{"formula": "a-C:H with 36 at.% H (modeled as C96H54)", "case": "reaction C=C + HF → C(F)-CH of one molecule with one C=C bond, at one 1.35 Å bond picked for a low transition state, with the attacked C bonded to 3 C, and the double bond's other C to 3 C at angles of 109° and 115° to the bond, with the molecule beside it, before it reacts", "xc": "r2SCAN+rVV10", "remark": "the glass is a bond-switching model", "net charge on the attacked C by Bader partitioning [e]": -0.02, "Bader charge of the double bond's other C [e]": -0.16, "Bader charge of the fluorine from the molecule [e]": -0.80, "q_Bader(transferred H) [e]": 0.71}